Computed values

At the DFT-PBEsol level, cubic Mn$_{8}$Co$_{4}$SiGe$_{3}$ [#215] (remark: doubtful: the cells may be in different spin or electronic states, so their differences needn't come from the stated change) shows a formation energy referenced to the F$\bar{4}$3m phases of Mn$_{2}$CoGe and Mn$_{2}$CoSi of 0.433 meV per atom.